Computed values

At the r²SCAN+rVV10 level, Hf0.5Zr0.5O2 in the tetragonal P42/nmc structure with Y replacing 6.25% of the cations, charge-balanced by vacancies on 1.56% of the O sites (clamped to the polar phase's (111) plane at +3% biaxial strain, in its own lowest orientation, one quasi-random Hf15Zr15Y2O63 cell) (remark: not checked against measurements; the tetragonal cell is distorted, and is tetragonal only on average) shows a tr(ε∞)/3 of 4.78.

According to LDA, polar orthorhombic (Pca21) ZrO2 with Al on 3.12% of the cation sites, Ga on 3.12% of the cation sites and compensating vacancies on 1.56% of the O sites (stress-free, one quasi-random Zr30AlGaO63 cell) (remark: not checked against measurements) has a tr(ε∞)/3 of 5.40.

At the HSE06 level, tetragonal (P42/nmc) ZrO2 with Si on 12.5% of the cation sites, with the dopants filling adjacent cation planes in turn, normal to the polar phase's b axis (stress-free, Zr28Si4O64 cell) (remark: not checked against measurements) shows a tr(ε∞)/3 of 4.59.

According to PBEsol, monoclinic (P21/c) ZrO2 with La on 12.5% of the cation sites, Si on 6.25% of the cation sites and compensating vacancies on 3.12% of the O sites (stress-free, one quasi-random Zr26La4Si2O62 cell) (remark: not checked against measurements) has a tr(ε∞)/3 of 5.04.

According to r²SCAN+rVV10, P42/nmc ZrO2 containing 3.12% uncompensated V_O per O site (clamped to the polar phase's (111) plane at 0% biaxial strain, in its own lowest orientation, Zr32O62 cell) (remark: not checked against measurements) has a tr(ε∞)/3 of 5.57.

At the PBEsol level, the tetragonal polymorph of HfO2 (P42/nmc) with silicon replacing 6.25% of the host cations (stress-free, one quasi-random Hf30Si2O64 cell) (remark: not checked against measurements; the tetragonal cell is distorted, and is tetragonal only on average; the cell is held, and may deform if free) shows a tr(ε∞)/3 of 5.05.

At the r2SCAN level, Hf0.5Zr0.5O2 in the tetragonal P42/nmc structure with Tb replacing 12.5% of the cations, charge-balanced by vacancies on 3.12% of the O sites (stress-free, one quasi-random Hf14Zr14Tb4O62 cell) (remark: not checked against measurements; the tetragonal cell is distorted, and is tetragonal only on average; nearer to cubic than to tetragonal) shows a tr(ε∞)/3 of 4.81.

At the r2SCAN level, monoclinic P21/c Hf0.5Zr0.5O2 doped with 3.12% Ge on the cation sites (stress-free, one quasi-random Zr16Hf15GeO64 cell) (remark: not checked against measurements) shows a tr(ε∞)/3 of 4.69.

According to PBEsol, polar orthorhombic HfO2 (space group 29) with a cation-site C fraction of 3.12% (stress-free, one quasi-random Hf31CO64 cell) (remark: not checked against measurements) has a tr(ε∞)/3 of 5.05.

According to LDA, Hf0.5Zr0.5O2:La,Ce (P21/c monoclinic), La on 6.25% and Ce on 3.12% of cation sites, compensating vacancies on 1.56% of O sites (stress-free, one quasi-random Zr15Hf14La2CeO63 cell) (remark: not checked against measurements) has a tr(ε∞)/3 of 5.24.

According to PBEsol, ZrO2 with the monoclinic P21/c structure and dual cation substitution by La (6.25%) and W (3.12%) (stress-free, one quasi-random Zr29La2WO64 cell) (remark: not checked against measurements) has a tr(ε∞)/3 of 5.36.

At the LDA level, Hf0.5Zr0.5O2 with the monoclinic P21/c structure and dual cation substitution by In (12.5%) and Nb (12.5%) (stress-free, one quasi-random Hf12Zr12In4Nb4O64 cell) (remark: not checked against measurements) shows a tr(ε∞)/3 of 5.35.

At the HSE06 level, HfO2:La,Sc (P21/c monoclinic), La on 6.25% and Sc on 6.25% of cation sites, compensating vacancies on 3.12% of O sites (stress-free, one quasi-random Hf28La2Sc2O62 cell) (remark: not checked against measurements) shows a tr(ε∞)/3 of 4.20.

At the LDA level, Hf0.5Zr0.5O2 in the tetragonal P42/nmc structure with Sc replacing 12.5% of the cations, charge-balanced by vacancies on 3.12% of the O sites (clamped to the polar phase's (111) plane at 0% biaxial strain, in its own lowest orientation, one quasi-random Hf14Zr14Sc4O62 cell) (remark: not checked against measurements) shows a tr(ε∞)/3 of 5.32.

At the PBEsol level, HfO2:Al,Ce (P21/c monoclinic), Al on 6.25% and Ce on 3.12% of cation sites, compensating vacancies on 1.56% of O sites (stress-free, one quasi-random Hf29Al2CeO63 cell) (remark: not checked against measurements) shows a tr(ε∞)/3 of 4.96.

At the PBEsol level, monoclinic (P21/c) Hf0.75Zr0.25O2 with Al on 12.5% of the cation sites and compensating vacancies on 3.12% of the O sites (stress-free, one quasi-random Hf21Zr7Al4O62 cell) (remark: not checked against measurements) shows a tr(ε∞)/3 of 4.78.

According to PBEsol, ZrO2 with the monoclinic P21/c structure and dual cation substitution by Y (9.38%) and V (9.38%) (stress-free, one quasi-random Zr26Y3V3O64 cell) (remark: not checked against measurements) has a tr(ε∞)/3 of 5.54.

According to r²SCAN+rVV10, Sr+Mo co-substituted ZrO2 with the tetragonal P42/nmc structure (cation-site fractions: 3.12% Sr, 3.12% Mo) (stress-free, one quasi-random Zr30SrMoO64 cell) (remark: not checked against measurements) has a tr(ε∞)/3 of 5.10.

At the LDA level, polar orthorhombic (Pca21) Hf0.5Zr0.5O2 with Ba on 6.25% of the cation sites and Ta on 12.5% of the cation sites (stress-free, one quasi-random Hf13Zr13Ta4Ba2O64 cell) (remark: not checked against measurements) shows a tr(ε∞)/3 of 5.46.

At the PBEsol level, tetragonal P42/nmc HfO2 co-doped with Al on 12.5% of cation sites and F on 6.25% of anion sites (stress-free, one quasi-random Hf28Al4O60F4 cell) (remark: not checked against measurements; the tetragonal cell is distorted, and is tetragonal only on average; the cell is held, and may deform if free) shows a tr(ε∞)/3 of 4.81.

According to HSE06, neodymium-doped HfO2 in the polar Pca2_1 phase, Nd on 12.5% of cation sites with compensating V_O on 3.12% of O sites (stress-free, one quasi-random Hf28Nd4O62 cell) (remark: not checked against measurements; the polar phase is strongly distorted) has a tr(ε∞)/3 of 4.34.

According to PBEsol, HfO2 in the tetragonal P42/nmc structure with Be replacing 3.12% of the cations, charge-balanced by vacancies on 1.56% of the O sites (clamped to the polar phase's (111) plane at +2% biaxial strain, in its own lowest orientation, one quasi-random Hf31BeO63 cell) (remark: not checked against measurements; the tetragonal cell is distorted, and is tetragonal only on average) has a tr(ε∞)/3 of 5.03.

According to LDA, Gd+Ta co-substituted ZrO2 with the tetragonal P42/nmc structure (cation-site fractions: 3.12% Gd, 3.12% Ta) (stress-free, one quasi-random Zr30GdTaO64 cell) (remark: not checked against measurements) has a tr(ε∞)/3 of 5.59.

According to HSE06, ZrO2 in the tetragonal P42/nmc structure with Gd replacing 6.25% of the cations, charge-balanced by vacancies on 1.56% of the O sites (stress-free, one quasi-random Zr30Gd2O63 cell) (remark: not checked against measurements) has a tr(ε∞)/3 of 4.69.

According to LDA, calcium-doped HfO2 in the polar Pca2_1 phase, Ca on 6.25% of cation sites with compensating V_O on 3.12% of O sites (stress-free, one quasi-random Hf30Ca2O62 cell) (remark: not checked against measurements) has a tr(ε∞)/3 of 5.02.

At the r2SCAN level, Hf0.5Zr0.5O2 in the tetragonal P42/nmc structure with Be replacing 3.12% of the cations, charge-balanced by vacancies on 1.56% of the O sites (clamped to the polar phase's (001) plane at +2% biaxial strain, in its own lowest orientation, one quasi-random Zr16Hf15BeO63 cell) (remark: not checked against measurements; the tetragonal cell is distorted, and is tetragonal only on average) shows a tr(ε∞)/3 of 4.58.

At the PBEsol level, Hf0.5Zr0.5O2 with the monoclinic P21/c structure and dual cation substitution by Ga (9.38%) and V (9.38%) (stress-free, one quasi-random Hf13Zr13Ga3V3O64 cell) (remark: not checked against measurements) shows a tr(ε∞)/3 of 5.41.

According to r²SCAN+rVV10, the tetragonal polymorph of HfO2 (P42/nmc) with silicon replacing 6.25% of the host cations (clamped to the polar phase's (001) plane at -1% biaxial strain, in its own lowest orientation, one quasi-random Hf30Si2O64 cell) (remark: not checked against measurements; the tetragonal cell is distorted, and is tetragonal only on average) has a tr(ε∞)/3 of 4.63.

According to LDA, monoclinic HfO2, space group P21/c, doped with terbium (12.5% of cation sites) and containing 3.12% compensating oxygen vacancies (stress-free, one quasi-random Hf28Tb4O62 cell) (remark: not checked against measurements) has a tr(ε∞)/3 of 4.86.

At the HSE06 level, tetragonal P42/nmc ZrO2 co-doped with Sc on 3.12% of cation sites and F on 1.56% of anion sites (stress-free, one quasi-random Zr31ScO63F cell) (remark: not checked against measurements) shows a tr(ε∞)/3 of 4.69.

According to PBEsol, monoclinic P21/c Hf0.5Zr0.5O2 doped with 18.8% Si on the cation sites (stress-free, one quasi-random Hf13Zr13Si6O64 cell) (remark: not checked against measurements) has a tr(ε∞)/3 of 4.84.

According to r²SCAN+rVV10, polar orthorhombic (Pca21) ZrO2 with La on 12.5% of the cation sites and compensating vacancies on 3.12% of the O sites, with the dopants filling adjacent cation planes in turn, normal to the polar phase's b axis (stress-free, Zr28La4O62 cell) (remark: not checked against measurements) has a tr(ε∞)/3 of 4.94.